{"compound": "tetragonal Cu₂AlTe₂I", "space_group": "I4̄m2, #119", "method": "r²SCANh", "volume [Å³ per atom]": 27.5}
{"compound": "trigonal K₃TiS₄", "space_group": "P3, #143", "method": "r²SCAN+rVV10", "volume [Å³ per atom]": 28.5}
{"compound": "monoclinic La₄Cr₄O₁₁", "space_group": "Pm, #6", "method": "r²SCAN+U", "volume [Å³ per atom]": 12.4}
{"compound": "orthorhombic La₂SnS₅", "space_group": "Pbam, #55", "method": "r²SCAN", "volume [Å³ per atom]": 22.8}